Calculated properties

When TlCu6S4 (I4/mmm) is calculated with DFT (r2SCAN), the solar-weighted absorptance of a planar surface is 71 %, the T_vis (daylight, 200 nm thick film) is 1 %, the reflectance at 633 nm is 30 %, the LSPR quality factor −ε′/ε″ (λ = 633 nm) is 0.00 and the reflectance difference between polarizations at 633 nm is 1 points. When Cs2TiNiH6 (P4/mmm) is calculated with r²SCAN+rVV10, the solar-weighted absorptance of a planar surface is 66 %, the LSPR quality factor −ε′/ε″ (λ = 1064 nm) is 0.17, the reflectance at 1064 nm is 45 %, the T_vis (daylight, 10 nm thick film) is 61 % and the reflectance difference between polarizations at 1064 nm is 35 points. We ran DFT (r2SCAN) on Ti2Rh (I4/mmm) and found that its solar-weighted absorptance of a planar surface is 39 %, its LSPR quality factor −ε′/ε″ (λ = 800 nm) is 0.00, its reflectance at 800 nm is 57 % and its T_vis (daylight, 10 nm thick film) is 14 %. When RaBaCu4As4 (P4mm) is calculated with DFT (r2SCAN), the solar-weighted absorptance of a planar surface is 51 %, the LSPR quality factor −ε′/ε″ (λ = 555 nm) is 0.00, the reflectance at 555 nm is 30 %, the T_vis (daylight, 10 nm thick film) is 56 % and the reflectance difference between polarizations at 555 nm is 3 points. When YBC (Cmcm) is calculated with r²SCAN+rVV10, the solar-weighted absorptance of a planar surface is 53 %, the LSPR quality factor −ε′/ε″ (λ = 633 nm) is 0.00, the reflectance at 633 nm is 45 % and the reflectance difference between polarizations at 633 nm is 20 points. We ran r²SCAN+rVV10 on BaMg4Pt (Cmcm) and found that its solar-weighted absorptance of a planar surface is 28 %, its LSPR quality factor −ε′/ε″ (λ = 633 nm) is 1.00, its reflectance at 633 nm is 70 %, its T_vis (daylight, 10 nm thick film) is 37 %, its reflectance difference between polarizations at 633 nm is 12 points and its second-highest principal plasma energy divided by the highest is 0.78. We ran DFT (r2SCAN) on Cu5Al4Si (C2/m) and found that its solar-weighted absorptance of a planar surface is 34 %, its LSPR quality factor −ε′/ε″ (λ = 532 nm) is 0.19, its reflectance at 532 nm is 61 %, its T_vis (daylight, 10 nm thick film) is 17 %, its reflectance difference between polarizations at 532 nm is 7 points and its second-highest principal plasma energy divided by the highest is 0.84. When Li5Hg2Bi5 (I4mm) is calculated with r²SCAN+rVV10, the solar-weighted absorptance of a planar surface is 21 %, the LSPR quality factor −ε′/ε″ (λ = 633 nm) is 2.67, the reflectance at 633 nm is 71 %, the T_vis (daylight, 10 nm thick film) is 47 % and the reflectance difference between polarizations at 633 nm is 60 points. When SrCu2Sb2 (P4/nmm) is calculated with DFT (r2SCAN), the solar-weighted absorptance of a planar surface is 49 %, the LSPR quality factor −ε′/ε″ (λ = 633 nm) is 0.00, the reflectance at 633 nm is 31 % and the T_vis (daylight, 10 nm thick film) is 34 %. When indium(II) telluride (InTe) (P63/mmc) is calculated with r²SCAN+rVV10, the solar-weighted absorptance of a planar surface is 52 %, the LSPR quality factor −ε′/ε″ (λ = 1064 nm) is 0.24, the reflectance at 1064 nm is 46 %, the T_vis (daylight, 10 nm thick film) is 29 % and the reflectance difference between polarizations at 1064 nm is 21 points. We ran DFT (r2SCAN) on SrAlGe (P-6m2) and found that its solar-weighted absorptance of a planar surface is 57 %, its LSPR quality factor −ε′/ε″ (λ = 532 nm) is 0.00, its reflectance at 532 nm is 41 %, its T_vis (daylight, 10 nm thick film) is 36 % and its reflectance difference between polarizations at 532 nm is 10 points. When ordered Mg1.5Cd1.5Ag6Al (R32) is calculated with DFT (r2SCAN), the solar-weighted absorptance of a planar surface is 22 %, the LSPR quality factor −ε′/ε″ (λ = 633 nm) is 1.14, the reflectance at 633 nm is 78 %, the T_vis (daylight, 10 nm thick film) is 20 %, the reflectance difference between polarizations at 633 nm is 1 points and the second-highest principal plasma energy divided by the highest is 0.92.